Crystal & Symmetry & Case & Theory & Remark & Result \\
\hline
Pt at the Σ13 (431)[-111] symmetric tilt grain boundary in bcc Mo & - & one solute atom per 1.01 nm² & RPBE & the same calculation in r2SCAN missed its lab check & impurity segregation energy from substitutional solution in bulk molybdenum, energetically most favourable site (negative if bound) -0.94 eV \\
WCl5 adsorbed on Si-terminated tetragonal WSi2(112) precovered with 5.6 I per nm² & - & 1.24 nm² cell & RPBE//rev-vdW-DF2 & the same calculation in rev-vdW-DF2 missed its lab check on clean surfaces; the surface itself rearranges; the layer rearranges into a higher form than its reference, and a lower one may exist; the layer has a lower arrangement that the search missed; may include a further rebuilding of the surface; it binds differently on the clean surface & ΔE_ads relative to the clean surface (positive = weaker adsorption) 2.70 eV \\
one S atom on free-standing monolayer 1H-WS2 with two S vacancies, one in each face and as close as they can be & - & - & HSE06-D3(BJ) on r²SCAN+rVV10 geometries & barely checked against measurements & binding energy E_b at the lowest-energy site (with respect to the isolated atom, positive for binding) 6.38 eV; energy of the deepest site relative to adsorption on the pristine sheet -4.45 eV \\
wurtzite AlN with Sr on 25% of the cation sites and Hf on 25% of the cation sites & - & stress-free, one quasi-random Al24Sr12Hf12N48 cell, lowest unconstrained path found for polarization reversal in 48 formula units & r²SCAN+rVV10 & not checked against measurements; the path passes a structure below both polar states & activation barrier for ferroelectric switching 18.5 meV per formula unit \\
hydroxylated bixbyite In2O3(111), with 3.4 bridging OH per nm² & - & surface In atom (bonded to 5 O, and to O of the adsorbate; 1.4 Å below the adsorbate-free surface's top heavy atom; one of 2 alike) beside the adsorbed product of the step OH* + CF3COOH → O2CCF3* + H2O, coverage 0.56 per nm² & HSE06 ΔSCF on r²SCAN+rVV10 geometries & its lab check passed, but had no case like this; the product may have lower forms & In 3d5/2 CLS relative to the substrate component 0.21 eV \\
tetragonal (P42/nmc) Hf0.75Zr0.25O2 with Ge on 6.25% of the cation sites & - & stress-free, one quasi-random Hf23Zr7Ge2O64 cell & r²SCAN+rVV10 & - & effective number of nearest neighbors of O 3.0; average first-shell bond length of O 2.094 Å \\
fluorinated m-HfO₂(1̄11) at a coverage of 18.3 F atoms nm⁻² & - & surface Hf atom (bonded to 4 F and O, and to O and C of the adsorbate; 0.2 Å below the adsorbate-free surface's top heavy atom) beside intact adsorbed AlMe2(OiPr), 0.76 nm⁻² coverage & r²SCAN ΔSCF on r²SCAN+rVV10 geometries & its lab check passed, but had no case like this; the surface is metastable, as it has a lower form; a bond of the surface opens; less sure for a transition metal in a compound & Hf 4f7/2 core-level shift excluding final-state screening, relative to the same line of the substrate 0.65 eV \\
reaction Ni(CH2CHCH2)(Cp)* → Ni(cyclo[CCHCHCHCH])(CH2CHCH2)* + H* on Al/Ni-terminated NiAl(110) precovered with 3.0 (Cp) per nm² & - & lateral cell area: 1.64 nm² & harmonic transition-state theory on RPBE//rev-vdW-DF2 & may be too fast, as any rise to the separated fragments isn't counted; the reactant is unbound in this method, so this means little & log10 of the forward rate coefficient in s⁻¹ at 200 °C -13.7; log10 of the forward rate coefficient in s⁻¹ at 300 °C -9.2; log10 of the forward rate coefficient in s⁻¹ at 400 °C -6.0 \\
aqueous oxidation of the Si-Si bond of SiF-Si at a corner of a ten-atom cage cut from silicon and capped with H, as on a (111) face (a cluster model of silicon) by H2O2 with F⁻ & - & microsolvated by 3 additional waters, 1 M etchant with its components preassociated, oxidation via a stepwise route & ωB97M-V/SMD//B3LYP-D4 & this method missed its lab check & electronic energy of the reactant complex relative to the isolated reactants -24.6 kJ/mol; ΔE_elec of TS1 (Si–O formation, 2 H transfers) vs. separated reactants 27.1 kJ/mol; electronic energy change on forming the intermediate adduct from the isolated reactants -12.1 kJ/mol; ΔE(TS2) relative to separated reactants, Si-O formation with Si-Si and O-O cleavage and H transfer 28.3 kJ/mol; electronic energy of the product complex relative to the isolated reactants -537.3 kJ/mol \\
Si on Hf's site near the interface of HfO2/SiO2 on Si(001) & - & 4.5 Å into the amorphous HfO2 from interface 3, the second interface of SiO2 with HfO2, at a site bonded to 7 O & DFT-HSE06 & one site in one model; shallow levels aren't counted; includes a wider rearrangement of the stack & charge state stable for all Fermi levels in the Si band gap 0.00 e \\
bulk diffusion of O in W & - & - & RPBE & the same calculation in r2SCAN missed its lab check & interstitial O hop barrier 0.21 eV \\
hydroxylated α-cristobalite SiO₂(101) (single silanols, 4.9 OH/nm²) & - & band of the Si-O stretch of OH bonded to Si (the lower in wavenumber of 2 such; one mode per cell) at the reacting site after the step O-H* + Mo(NtBu)2(NMe2)2 → O-Mo(NtBu)2(NMe2)* + HNMe2, A_cell = 1.6 nm² & DFT-PBEsol & not checked against measurements; the product may have lower forms & out-of-plane IR intensity per cell 17 km/mol \\
wurtzite GaN & P63mc & Be on Ga's site next to S on N's site, charge 0, atom: S with 1 Be at 2.14 Å and 3 Ga at 2.24 to 2.25 Å, part of the defect & HSE06 ΔSCF on r²SCAN geometries & such values missed their lab check, which had only other elements & S 2p core-level binding energy shift relative to substitutional S on the N site in charge state +1 -0.76 eV \\
InGaZnO4 & P2/m & Li on Zn's site next to Mg on Zn's site, Ga and Zn ordered in rows, charge 0, spin 1/2, about C1 symmetry, nucleus: Ga with 5 O at 1.87 to 2.11 Å, 1.91 Å from the atom with the most spin & DFT-HSE06 & - & Voronoi spin population of the atom -0.011 electrons; s-projected spin magnetization within the atom's PAW sphere -0.005 electrons; p-orbital spin population in the atom's PAW sphere -0.010 electrons \\
O vacancy with 2 N in place of 2 O beside it near the interface of orthorhombic HfO2(100) on amorphous SiO2 & - & depth into orthorhombic HfO₂ from interface 1: 0.3 Å & TASK & one site in one model; the defect moves or rebonds away from this site; includes a wider rearrangement of the stack; the same calculation in HSE06 missed its lab check & position of the +3/0 level above the valence-band top of orthorhombic HfO₂ 1.12 eV; position of the 0/-2 level above the valence-band top of orthorhombic HfO₂ 4.63 eV \\
Ni₂Al₃ & P3̄m1, No. 164 & vacancy-mediated migration of silver, on the Al sublattice, in a pair with one Al vacancy & DFT-r2SCAN & not checked against measurements; an upper bound; activation energies built on it missed their lab check & migration barrier within the (001) plane 0.99 eV; upper bound on the barrier to 3D long-range migration, E_m 1.68 eV; maximum saddle-point energy of the dopant-moving jumps, with the lowest dopant–vacancy pair as zero 0.83 eV \\
rupture of the Si–Br bond in SiH₃-Br on reaction with F⁻ in aqueous medium & - & microsolvated by 3 extra waters, 1 mol/L etchant, associative route & ωB97M-V/SMD//B3LYP-D4 & this method missed its lab check; no saddle was found, so a constrained structure stands in for it & ΔG_TS2 relative to the free reactants (Si-Br breaking, T = 25 °C) -37.6 kJ/mol \\
the gas-phase dissociative ionization e⁻ + Nb(tBu)Cl4 → Nb(tBu)Cl3⁺ + Cl + 2 e⁻ & - & - & B2GP-PLYP-D3(BJ)//ωB97X-D3(BJ) & not checked against measurements & reaction threshold energy from thermochemistry at 0 K 9.96 eV \\
beta-Si3N4 & P63/m & Si on N's site next to interstitial H, on the N site with 3 Si neighbours at a mean 1.74 Å, net spin 1 μB at charge +1 and 0 μB at charge 0 & DFT-r2SCAN & one charge is never the lowest (negative U); such values missed their lab check & ΔE_rel at q = +1, initial geometry q = 0 1.01 eV; S (q = +1, from the q = 0 geometry) 21; energy of the effective phonon mode at charge +1, 1D configuration coordinate for the +1/0 transition 42 meV; ΔE_rel at q = 0, initial geometry q = +1 1.37 eV; S (q = 0, from the q = +1 geometry) 27; energy of the effective phonon mode at charge 0, 1D configuration coordinate for the +1/0 transition 45 meV \\
amorphous indium gallium zinc oxide with an atomic ratio of In:Ga:Zn = 2:1:3 & - & Zn atom (bonded to 4 O at 1.83 to 2.25 Å), no defects, quench #7 & DFT-r2SCAN & such values missed their lab check; a learned potential made the glass & ⁶⁷Zn quadrupolar coupling constant C_Q -32.6 MHz; electric-field-gradient (EFG) asymmetry η 0.53 \\
bare Cu(111) & - & Ge atom (bonded to 4 O, and to Cu of the surface) of intact adsorbed Ge(OMe)4, coverage 1.14 per nm² & RPBE ΔSCF on r²SCAN+rVV10 geometries & its lab check passed, but had no case like this; a 3p hole stands in for the 3d one; at best metastable, as a reacted form is lower & Ge 3d5/2 core-level binding energy (CLBE, Fermi-level reference, aligned to one measured peak) 29.79 eV \\
3C-silicon carbide & - & Kᵢ, minimum-energy geometry along the jump path & DFT-PBEsol & not checked against measurements & relaxation volume (charge state +1, electron reservoir at the VBM) 18.9 Å3; relaxation volume for q = +1, E_F at the CBM 18.3 Å3 \\
Si₀.₅Ge₀.₅(100)-(2×1):H, one H per dimer atom, with an added O areal density of 6.5 nm⁻² & - & recoil ejection of O from the surface, single recoil event of 12.02 eV, O knocked outward at 0° to the surface normal, starting 1.21 Å below the highest atom, 2 O-Si bonds to the substrate, 1.22 nm² supercell at 0 K & r²SCAN molecular dynamics & - & force on oxygen directed back towards the surface at 4.59 fs 5.56 eV/Å; force on oxygen directed back towards the surface at 9.86 fs 6.33 eV/Å; force on oxygen directed back towards the surface at 15.27 fs 4.60 eV/Å; force on oxygen directed back towards the surface at 23.46 fs 2.32 eV/Å; force on oxygen directed back towards the surface at 34.49 fs 2.11 eV/Å; force on oxygen directed back towards the surface at 50.24 fs 0.99 eV/Å \\
gaseous Ti(NCO)(OMe)3 & - & name: (isocyanato)trimethoxotitanium & binary-encounter-Bethe (BEB) theory on G0W0 levels//ωB97X-D3(BJ) & not checked against measurements & Maxwellian-averaged ionization rate coefficient at an electron temperature of 2 eV 3.8e-16 m³/s; Maxwellian-averaged ionization rate coefficient at an electron temperature of 3 eV 3.4e-15 m³/s; Maxwellian-averaged ionization rate coefficient at an electron temperature of 5 eV 2.5e-14 m³/s; Maxwellian-averaged ionization rate coefficient at an electron temperature of 10 eV 1.4e-13 m³/s \\
amorphous Ga2O3 & - & O atom (bonded to 3 Ga; 2.29 Å from the defect) at interstitial H (charge -1; as a hydroxyl; nearest metals Ga at 2.4 Å, Ga at 2.5 Å, Ga at 2.8 Å, Ga at 3.0 Å and Ga at 3.0 Å) & LAK on r²SCAN geometries & such values missed their lab check; a learned potential made the glass; metals trap two of the electrons; includes a lasting rearrangement of the glass & oxygen-17 quadrupolar coupling C_Q 5.65 MHz \\
Si-C oxidation in Si(OH)₂F-CH₂SiH₃ (SiC or SiCO cluster model) by H₂O₂, aqueous & - & stepwise oxidation mechanism, 3 additional explicit waters, etchant concentration 1 mol/L & LC-ωPBE-D3(BJ)/SMD//B3LYP-D4 & this method missed its lab check & ΔG‡(25 °C, largest rise from reactants or any earlier minimum) 167.9 kJ/mol; base-10 logarithm of the per-bond Eyring rate in s⁻¹ at 25 °C and an etchant concentration of 1 mol L⁻¹ -16.6 \\
solid Dy(hfac)3(C4H6N2)2 (C4H6N2 has SMILES Cn1ccnc1) & - & molecular crystal, SG C2/c, 2 f.u./primitive cell, disordered structure treated as ordered & r²SCAN-D4//rev-vdW-DF2 & the same calculation in rev-vdW-DF2 missed its lab check on differences between like compounds; the volume may be wrong, to judge by measurements & E_sub (no ZPE or thermal corrections) 162.1 kJ/mol; sublimation enthalpy ΔH_sub at 298 K 155.2 kJ/mol; D4 dispersion correction to the static sublimation energy 93.4 kJ/mol \\
GaF₃(011̄2), fivefold site & - & ligand transfer F* + Ga(NMe2)3 → NMe2* + GaF(NMe2)2, which hands NMe2 to a top Ga atom (originally bonded to 5 F), A = 2.01 nm² per surface cell & rev-vdW-DF2//r²SCAN+rVV10 & not checked against measurements & adsorption energy before reaction (negative if bound) -2.88 eV; reaction energy from the separated reactants to the adsorbed products, before desorption -2.36 eV \\
amorphous indium gallium zinc oxide with an atomic ratio of In:Ga:Zn = 1:4:1 & - & O atom (bonded to 2 Ga and 1 Zn; 3.57 Å from the defect) at interstitial H (charge -1; as a hydroxyl; nearest metals In at 2.4 Å, Ga at 2.5 Å, Ga at 2.7 Å, In at 2.8 Å and In at 2.8 Å) & DFT-r2SCAN & not checked against measurements; a learned potential made the glass; metals trap two of the electrons, and in HSE06 such forms are almost never as stable as charge +1; includes a lasting rearrangement of the glass; without the cell's charged background, about 0.2 eV higher per unit of positive charge; with the core hole its sign may differ & initial-state O 1s core-level shift (CLS) from the mean O binding energy in the defect-free film -0.21 eV; O 1s BE shift (initial state only, same atom, defective minus pristine) 0.39 eV \\
m-zirconia & - & Ge_{Zr}-Cl_{O} pair, charge 0, spin 1/2, on the O site with 3 Zr at a mean 2.09 Å, about C1 symmetry, nucleus: Cl with 1 Ge at 2.43 Å, 2 Zr at 2.44 to 2.53 Å and 2 O at 2.71 to 2.72 Å, part of the defect, 2.43 Å from the atom with the most spin & DFT-HSE06 & this charge is never the stable one & ³⁵Cl quadrupole coupling constant -12.3 MHz; EFG asymmetry (V_xx − V_yy)/V_zz 0.65; Voronoi spin population of the atom 0.093 electrons; s-projected spin magnetization within the atom's PAW sphere 0.011 electrons; p-orbital spin population in the atom's PAW sphere 0.051 electrons; atomic d spin population ρ_d (PAW sphere) 0.012 electrons \\
phosphosilicate glass with one P to eight Si (modelled as Si32P4O74) & - & reaction Si-O + H2S → Si-SH + H-O of one molecule with one Si-O bond, at one 1.62 Å bond picked as typical, with the attacked Si bonded to 4 O, and the leaving O to 2 Si at an angle of 148° to the bond & r²SCAN on r²SCAN+rVV10 geometries & barely checked against measurements; the glass is a bond-switching model; probably about 0.2 eV too low, to judge by coupled cluster on molecules & barrier height ΔE‡ relative to the infinitely separated molecule and glass 2.60 eV; transition-state energy above the molecule's lowest state beside the bond 1.48 eV \\
gas-phase reaction Ag(iPr-amd) → Ag + iPr-amd & - & iPr-amd: N,N'-diisopropylacetamidinato & a collision-limit estimate on PBE0-D3(BJ) & not checked against measurements & upper-bound log10 k(p→∞) at 300 °C, with k in s⁻¹ 0.4; upper-bound log10 k(p→∞) at 400 °C, with k in s⁻¹ 2.9 \\